A C atom (in C2H5S, which has no bond to the surface; bonded to 3 H and C) of the adsorbed product of the step OH* + EtSH → SEt* + H2O on hydroxylated MgO(111) surface with 13.1 bridging OH groups per nm² (coverage 1.09 × 10¹⁴ cm⁻²) was studied in HSE06 ΔSCF on r2SCAN+rVV10 geometries (remark: not checked against measurements; the product may have lower forms), where its C 1s core-level shift vs. C bonded to 3 H and C in gaseous EtSH equals -2.69 eV.
Within ωB97M-V/C-PCM//B3LYP-D4, cleavage of the Si–C bond in SiF3-CH3, a molecular model of low-k organosilicate glass, by the NH2O⁻ ion in water (explicit solvation by 3 further H2O, 1 mol dm⁻³ etchant, by an associative mechanism) (remark: this method missed its lab check) is found to have a relative Gibbs energy of the pre-reactive complex (25 °C, separated reactants as zero) of 36.7 kJ/mol, a Gibbs free energy of the first transition state (Si-O bond formation and H transfer) relative to the separated reactants at 25 °C of 39.5 kJ/mol, a free energy of intermediate 1 (adduct) at 25 °C with respect to the separated reactants of -68.1 kJ/mol, a free energy of the second transition state (Si–O bond formation and hydrogen transfer) with respect to the isolated reactants at 25 °C of 71.5 kJ/mol, a relative Gibbs energy of the adduct INT2 (25 °C, separated reactants as zero) of -26.9 kJ/mol and a Gibbs energy of the third transition state relative to the separated reactants (Si-C breaks and H transfer, 25 °C) of 47.8 kJ/mol.
Within HSE06 on r2SCAN geometries, interstitial La in amorphous SiOCN containing 11% H (most stable site in each amorphous cell, cell-averaged) (remark: not checked against measurements; the glass is a bond-switching model) is found to have a (+/3+) CTL above the VBM of 1.52 eV.
Within PBEsol + transition-state theory with r2SCAN vibrations, the Al vacancy on Al-terminated L12 Al3Lu(110) (non-reconstructed surface, lowest-γ termination) (remark: the same calculation in r2SCAN missed its lab check on pure metals' adatoms; this ideal face wouldn't be stable in equilibrium) is found to have a log10 of the surface-defect hopping diffusivity in cm²/s at 300 °C, parallel to [001] of -7.7, a base-10 logarithm of the surface mass-transport coefficient δD in cm³ s⁻¹ in the [001] direction at 100 °C, stoichiometric material of -23.7, a base-10 logarithm of the surface mass-transport coefficient δD in cm³ s⁻¹ in the [001] direction at 300 °C, stoichiometric material of -18.8 and a base-10 logarithm of the surface mass-transport coefficient δD in cm³ s⁻¹ in the [001] direction at 400 °C, stoichiometric material of -17.4.
Within r2SCAN with HSE06 band edges, Sn_Zr in monoclinic ZrO2 (remark: such peaks were too low in GaN) is found to have an E_em (radiative h⁺ capture, initial charge -2) of 3.22 eV.
Hf(NMe2)4 adsorbed on fluorinated bixbyite In2O3(111), with 3.4 bridging F per nm² (undissociated, 0.56 molecules/nm²) was studied in r2SCAN+rVV10 (remark: a bond of the surface opens), where its shortest N-In bond length between adsorbate and surface equals 2.26 Å, its shortest Hf-F bond length between adsorbate and surface equals 2.24 Å, its shortest Hf-O bond length between adsorbate and surface equals 2.19 Å, its largest Hf-N bond length change, adsorbed minus free molecule equals 0.261 Å, its largest C-N bond length change, adsorbed minus free molecule equals 0.034 Å and its largest C-H bond length change, adsorbed minus free molecule equals -0.011 Å.
the gas-phase reaction AlH(NMe2)2 → Al(NMe2)2 + H was studied in r2SCAN-D4//PBE0-D3(BJ) (remark: not checked against measurements), where its bond dissociation enthalpy (BDE) at 298 K equals 346.1 kJ/mol.
Within PBEsol on HSE06 geometries, Al_i in α-Al2O3 (space group No. 167) (charge 0, spin 1/2, about C3 symmetry, nucleus: Al with 3 O at 1.80 Å and 1 Al at 2.24 Å, part of the defect, 2.42 Å from the atom with the most spin) (remark: the state is in doubt; the isotropic part lacks core polarization) is found to have an isotropic ²⁷Al HFCC of 333 MHz and a ²⁷Al anisotropic hyperfine constant b (A∥ = a + 2b) of 45.9 MHz.
Within LAK on r2SCAN geometries, an O atom (bonded to 1 In, 1 Ga and 1 Zn; 3.51 Å from the defect) at an O vacancy (charge 0; the missing O was bonded to 1 In, 1 Ga and 1 Zn; nearest metals In at 1.6 Å, Ga at 1.6 Å, Zn at 2.7 Å, Zn at 3.1 Å and Ga at 3.4 Å) in amorphous InGaZnO4 (remark: such values missed their lab check; a learned potential made the glass) is found to have a ¹⁷O NMR quadrupolar coupling parameter C_Q of 4.99 MHz.
A Zn atom (with a share of the trapped electrons; neighbours O at 1.96, 2.02 and 2.09 Å; nearest metal Zn at 2.55 Å; 1.59 Å from the defect) at an O vacancy (charge 0; the missing O was bonded to 1 Ga and 3 Zn; nearest metals Zn at 1.5 Å, Zn at 1.6 Å, Zn at 1.6 Å, Ga at 2.7 Å and In at 3.5 Å) in amorphous In-Ga-Zn-O (In:Ga:Zn = 1:2:1) was studied in r²SCAN (remark: such values missed their lab check; a learned potential made the glass), where its C_Q(⁶⁷Zn) equals 19.1 MHz and its electric-field-gradient (EFG) asymmetry η equals 0.27.
the intermediate in the aqueous cleavage of the Si-N bond of Si(NH2)2(OH)-NHSiH3 (a cluster model of silicon nitride) by OH⁻ (1 further explicit water, etchant at 1 mol/L, associative path; at this point: adduct) was studied in ωB97M-V/SMD//B3LYP-D4, where its WBI(Si–N_leaving) equals 0.71, its intrinsic atomic orbital (IAO) charge on the Si center equals 1.74 e and its intrinsic atomic orbital (IAO) charge of the departing nitrogen equals -1.18 e.
NHCH2CH2N(ads) → NCH2CH2N(ads) + H(ads) on NiAl(110) with mixed Al/Ni termination was studied in r2SCAN+rVV10//rev-vdW-DF2 (remark: the same calculation in rev-vdW-DF2 missed its lab check), where its activation energy from the adsorbed reactant equals 1.06 eV.
gaseous CF2=CFCH=CH2 (name: 1,1,2-trifluoro-1,3-butadiene) was studied in CCSD(T)//ωB97X-D3(BJ) (remark: not checked against measurements; spin-contaminated), where its vertical photodetachment energy of the anion equals 1.00 eV.
Within ωB97M-V//ωB97X-D3(BJ), the gas-phase ion-pair formation e⁻ + c-C4F7 → C4F6⁺ (SMILES FC1(F)[C]C(F)(F)C1(F)F) (rearranged) + F⁻ + e⁻ (parent molecule: heptafluorocyclobutyl radical) (remark: not checked against measurements) is found to have a thermochemical threshold E_th(0 K) of 8.83 eV.
Within optB88-vdW//rev-vdW-DF2, CH3NC(CH3)(O)NCH3* → CH3NC(CH3)O* + CH3N* on Ru(10-15) (remark: not checked against measurements) is found to have a reaction energy relative to isolated adsorbed species, without coadsorbate interactions of -1.47 eV.
The reaction O-[C3H9Si]* + HfCp(NMe2)3 → O-Hf(C5H5)(NMe2)2* + [C3H9Si]NMe2 (HfCp(NMe2)3 = (cyclopentadienyl)tris(dimethylamido)hafnium) at a full inhibitor layer of (dimethylamino)trimethylsilane (bound by SiMe3(NMe2) + H* → SiC3H9* + C2H7N; 2.5 per nm²), less one molecule per cell, on amorphous HfO2 with 6.7 OH per nm² (1.19 nm² cell, gas at 10 Pa) was studied in transition-state theory on ωB97M-V//r2SCAN+rVV10 (remark: not checked against measurements; from a constrained structure, not a true saddle; one patch of a glass that a learned potential made; the true top may be higher; with estimated vibrations), where its common logarithm of the forward reaction rate coefficient (per second, from the adsorbed state) at 250 °C equals -6.8.